Computed values

We ran GGA-PBEsol on the (110) surface of D03 Ta3W (6.9 Å thick film) and found that its surface energy is 2.87 J/m2.
When the (110) surface of MgY2Au [P4/mmm] (10.4 Å thick film) is calculated with HSE (remark: doubtful: it includes the strain energy of another functional's geometry), the surface energy is 1.05 J/m2.
We ran optPBE-vdW on the (100) surface of Pd5Ag7 [C2/m] (12.9 Å thick film) (remark: doubtful: it includes the strain energy of another functional's geometry) and found that its surface energy is 1.21 J/m2.
We ran WC on the (110) surface of Ca2ZnGa6 [C2/m] (10.1 Å thick film) (remark: doubtful: it includes the strain energy of another functional's geometry) and found that its surface energy is 0.99 J/m2.
We ran HSE on the (010) surface of Cs2TeO2F4 [C2/m] (9.4 Å thick film) and found that its surface energy is 0.21 J/m2.
We ran MACE-MPA-0 (machine-learned potential) on the (110) surface of Nb3W4Mo [P4mm] (6.7 Å film) and found that its surface energy is 2.71 J/m2.
We ran AM05 on the (010) surface of Ag2AlF5 [Immm] (14.0 Å thick film) (remark: doubtful: it includes the strain energy of another functional's geometry) and found that its surface energy is 0.55 J/m2.
We ran r²SCAN on the (100) surface of Ti2Pt3Zn [C2/m] (8.2 Å film) and found that its surface energy is 1.92 J/m2.
We ran r²SCAN on the (11-20) surface of Ti4InGeN2 [P-6m2] (4.5 Å film) and found that its surface energy is 1.90 J/m2.
We ran SG4 on the (110) surface of Pd2AuSn4 [C2/m] (7.5 Å thick film) (remark: doubtful: it includes the strain energy of another functional's geometry) and found that its surface energy is 0.76 J/m2.
When the (010) surface of MnFe3Co2 [Cmmm] (11.9 Å film) is calculated with GGA-PBEsol, the surface energy is 2.79 J/m2.
We ran DFT-LDA on the (11-20) surface of HgZn2S3 [R3m] (7.8 Å thick film) (remark: doubtful: it includes the strain energy of another functional's geometry) and found that its surface energy is 0.41 J/m2.